First-principles data

formula; space group; system; theory; result; observed
W2SnSe4STe; Cm; -; r2SCAN+rVV10; "density ρ 7.482 g/cm3; mean nearest-neighbour (NN) spacing 2.542 angstrom; cell parameter a 17.88 angstrom; cell length b 3.449 angstrom; unit-cell edge length c 7.350 angstrom; cell angle beta (conventional cell) 109.6 deg"; -
ordered In0.25Al0.75As; Pmm2; -; r²SCAN; "density ρ 4.262 g/cm3; mean nearest-neighbour (NN) spacing 2.476 angstrom; cell parameter a 4.085 angstrom; cell length b 8.181 angstrom; unit-cell edge length c 5.776 angstrom; mean bond length between the As site and its 4 nearest neighbours 2.505 angstrom"; -
Na2Al2S3Se; C2; -; r²SCAN; "density ρ 2.444 g/cm3; mean nearest-neighbour (NN) spacing 2.401 angstrom; cell parameter a 11.11 angstrom; cell length b 6.318 angstrom; unit-cell edge length c 6.403 angstrom; cell angle beta (conventional cell) 123.7 deg"; -
Sr3Ti2GeO9; P-3m1; -; HSE; "density ρ 5.537 g/cm3; mean nearest-neighbour (NN) spacing 2.078 angstrom; cell parameter a 5.458 angstrom; unit-cell edge length c 6.686 angstrom; mean bond length between the Ge site and its 6 nearest neighbours 1.896 angstrom"; -
LaAg3AuIn; R3m; -; r²SCAN; "density ρ 10.13 g/cm3; mean nearest-neighbour (NN) spacing 2.959 angstrom; cell parameter a 5.612 angstrom; unit-cell edge length c 13.96 angstrom; Ag–neighbour distance averaged over the 6 closest atoms 2.815 angstrom; Au–neighbour distance averaged over the 6 closest atoms 2.834 angstrom"; -
BeTe; F-43m; uniaxial strain ∥ [001]: -1%; r²SCAN; "density ρ 5.019 g/cm3; mean nearest-neighbour (NN) spacing 2.449 angstrom; shortest Te–neighbor distance in the first coordination shell 2.449 angstrom; longest Te bond length in the first coordination shell 2.449 angstrom; ⟨ε⊥⟩ 0.283 %"; unstrained BeTe (zincblende, F-43m): density 5.09 g/cm³ (calculated (X-ray) density)
Na4BaP2; R-3m; -; r²SCAN; "density ρ 2.735 g/cm3; mean nearest-neighbour (NN) spacing 2.950 angstrom; cell parameter a 4.882 angstrom; unit-cell edge length c 25.70 angstrom; mean bond length between the P site and its 10 nearest neighbours 3.145 angstrom"; -
Hf2N2Se; P6_3/mmc; -; r²SCAN; "density ρ 10.40 g/cm3; mean nearest-neighbour (NN) spacing 2.277 angstrom; cell parameter a 3.607 angstrom; unit-cell edge length c 13.15 angstrom; minimum pair distance r_min around Hf sites 2.125 angstrom"; -